Calculated properties

## M'-TaLuO₄ (space group P2/c, monoclinic), CB electrons
HSE06+SOC results
300 K Seebeck coefficient when doped to 1e+18 carriers per cubic centimeter: -654 μV/K
300 K Seebeck coefficient when doped to 1e+19 carriers per cubic centimeter: -456 μV/K
300 K Seebeck coefficient when doped to 1e+20 carriers per cubic centimeter: -262 μV/K
300 K Seebeck coefficient when doped to 1e+21 carriers per cubic centimeter: -96 μV/K

## α-VNaO₃ (space group C2/c, monoclinic), valence-band holes
HSE06+SOC results
remark: The holes are so heavy that they may hop rather than move in bands, which the calculation assumes
300 K Seebeck coefficient when doped to 1e+18 carriers per cubic centimeter: 758 μV/K
300 K Seebeck coefficient when doped to 1e+19 carriers per cubic centimeter: 559 μV/K
300 K Seebeck coefficient when doped to 1e+20 carriers per cubic centimeter: 362 μV/K
300 K Seebeck coefficient when doped to 1e+21 carriers per cubic centimeter: 172 μV/K

## Pb₂O₃ (space group P2₁/c, monoclinic), CB electrons
r2SCAN+SOC results
300 K Seebeck coefficient when doped to 1e+18 carriers per cubic centimeter: -615 μV/K
300 K Seebeck coefficient when doped to 1e+19 carriers per cubic centimeter: -417 μV/K
300 K Seebeck coefficient when doped to 1e+20 carriers per cubic centimeter: -223 μV/K
300 K Seebeck coefficient when doped to 1e+21 carriers per cubic centimeter: -58 μV/K

## tetragonal perovskite SrCsCl₃, CB electrons
HSE06+SOC results
300 K Seebeck coefficient when doped to 1e+18 carriers per cubic centimeter: -380 μV/K
300 K Seebeck coefficient when doped to 1e+19 carriers per cubic centimeter: -191 μV/K
300 K Seebeck coefficient when doped to 1e+20 carriers per cubic centimeter: -57 μV/K

## BiCaO₃ (space group R3, rhombohedral), valence-band holes
r2SCAN+SOC results
remark: The undoped crystal's own electrons and holes change the coefficient by 10 μV/K or more up to 10¹⁹ per cm³ at 900 K, and the second set's often at heavier doping and lower temperature too. Those values hang on the gap, and on giving electrons and holes the same relaxation time. r2SCAN usually makes a gap too narrow. HSE06 gives these bands a gap of 1.66 eV
300 K Seebeck coefficient when doped to 1e+18 carriers per cubic centimeter: 718 μV/K
300 K Seebeck coefficient when doped to 1e+19 carriers per cubic centimeter: 520 μV/K
300 K Seebeck coefficient when doped to 1e+20 carriers per cubic centimeter: 322 μV/K
300 K Seebeck coefficient when doped to 1e+21 carriers per cubic centimeter: 125 μV/K

## CuAl(SO4)2 (space group C2/m), electrons
HSE06+SOC results
300 K Seebeck coefficient when doped to 1e+18 carriers per cubic centimeter: -429 μV/K
300 K Seebeck coefficient when doped to 1e+19 carriers per cubic centimeter: -236 μV/K
300 K Seebeck coefficient when doped to 1e+20 carriers per cubic centimeter: -82 μV/K

## MgB9N (space group R-3m), electrons
HSE06+SOC results
300 K Seebeck coefficient when doped to 1e+18 carriers per cubic centimeter: -481 μV/K
300 K Seebeck coefficient when doped to 1e+19 carriers per cubic centimeter: -286 μV/K
300 K Seebeck coefficient when doped to 1e+20 carriers per cubic centimeter: -116 μV/K
300 K Seebeck coefficient when doped to 1e+21 carriers per cubic centimeter: -44 μV/K

## ZnBeGe₂As₄ (space group I4̄, tetragonal), valence-band holes
r2SCAN+SOC results
remark: The undoped crystal's own electrons and holes change the coefficient by 10 μV/K or more up to 10¹⁸ per cm³ at 900 K, and the second set's often at heavier doping and lower temperature too. Those values hang on the gap, and on giving electrons and holes the same relaxation time. r2SCAN usually makes a gap too narrow. HSE06 gives these bands a gap of 1.20 eV
300 K Seebeck coefficient when doped to 1e+18 carriers per cubic centimeter: 428 μV/K
300 K Seebeck coefficient when doped to 1e+19 carriers per cubic centimeter: 242 μV/K
300 K Seebeck coefficient when doped to 1e+20 carriers per cubic centimeter: 100 μV/K
300 K Seebeck coefficient when doped to 1e+21 carriers per cubic centimeter: 37 μV/K

## dittmarite-type KMgPO₄·H₂O, valence-band holes
r2SCAN+SOC results
remark: The holes are so heavy that they may hop rather than move in bands, which the calculation assumes
300 K Seebeck coefficient when doped to 1e+18 carriers per cubic centimeter: 866 μV/K
300 K Seebeck coefficient when doped to 1e+19 carriers per cubic centimeter: 668 μV/K
300 K Seebeck coefficient when doped to 1e+20 carriers per cubic centimeter: 469 μV/K
300 K Seebeck coefficient when doped to 1e+21 carriers per cubic centimeter: 272 μV/K

## MgSr₂TeO₆ (space group C2/m, monoclinic), valence-band holes
r2SCAN+SOC results
300 K Seebeck coefficient when doped to 1e+18 carriers per cubic centimeter: 714 μV/K
300 K Seebeck coefficient when doped to 1e+19 carriers per cubic centimeter: 515 μV/K
300 K Seebeck coefficient when doped to 1e+20 carriers per cubic centimeter: 320 μV/K
300 K Seebeck coefficient when doped to 1e+21 carriers per cubic centimeter: 140 μV/K

## Hf₃Ba₂O₈ (space group C2/m, monoclinic), CB electrons
r2SCAN+SOC results
300 K Seebeck coefficient when doped to 1e+18 carriers per cubic centimeter: -524 μV/K
300 K Seebeck coefficient when doped to 1e+19 carriers per cubic centimeter: -331 μV/K
300 K Seebeck coefficient when doped to 1e+20 carriers per cubic centimeter: -174 μV/K
300 K Seebeck coefficient when doped to 1e+21 carriers per cubic centimeter: -66 μV/K

## SrTiB₂O₆ (space group R3̄, rhombohedral), CB electrons
HSE06+SOC results
300 K Seebeck coefficient when doped to 1e+18 carriers per cubic centimeter: -686 μV/K
300 K Seebeck coefficient when doped to 1e+19 carriers per cubic centimeter: -488 μV/K
300 K Seebeck coefficient when doped to 1e+20 carriers per cubic centimeter: -291 μV/K
300 K Seebeck coefficient when doped to 1e+21 carriers per cubic centimeter: -115 μV/K

## AlAuTe₂ (space group Ibam, orthorhombic), CB electrons
HSE06+SOC results
300 K Seebeck coefficient when doped to 1e+18 carriers per cubic centimeter: -311 μV/K
300 K Seebeck coefficient when doped to 1e+19 carriers per cubic centimeter: -134 μV/K
300 K Seebeck coefficient when doped to 1e+20 carriers per cubic centimeter: -36 μV/K

## Al3BN4 (space group Cm), electrons
HSE06+SOC results
300 K Seebeck coefficient when doped to 1e+18 carriers per cubic centimeter: -426 μV/K
300 K Seebeck coefficient when doped to 1e+19 carriers per cubic centimeter: -235 μV/K
300 K Seebeck coefficient when doped to 1e+20 carriers per cubic centimeter: -101 μV/K
300 K Seebeck coefficient when doped to 1e+21 carriers per cubic centimeter: -42 μV/K

## Ba5Zn2(BO3)4F2 (space group C2/c), holes
HSE06+SOC results
remark: The holes are so heavy that they may hop rather than move in bands, which the calculation assumes
300 K Seebeck coefficient when doped to 1e+18 carriers per cubic centimeter: 704 μV/K
300 K Seebeck coefficient when doped to 1e+19 carriers per cubic centimeter: 506 μV/K
300 K Seebeck coefficient when doped to 1e+20 carriers per cubic centimeter: 307 μV/K
300 K Seebeck coefficient when doped to 1e+21 carriers per cubic centimeter: 101 μV/K

## U₃BaK₄O₁₂ (space group Im3̄m, cubic), CB electrons
r2SCAN+SOC results
remark: The undoped crystal's own electrons and holes change the coefficient by 10 μV/K or more up to 10¹⁸ per cm³ at 900 K, and the second set's often at heavier doping and lower temperature too. Those values hang on the gap, and on giving electrons and holes the same relaxation time. r2SCAN usually makes a gap too narrow; The electrons are so heavy that they may hop rather than move in bands, which the calculation assumes
300 K Seebeck coefficient when doped to 1e+18 carriers per cubic centimeter: -769 μV/K
300 K Seebeck coefficient when doped to 1e+19 carriers per cubic centimeter: -571 μV/K
300 K Seebeck coefficient when doped to 1e+20 carriers per cubic centimeter: -372 μV/K
300 K Seebeck coefficient when doped to 1e+21 carriers per cubic centimeter: -178 μV/K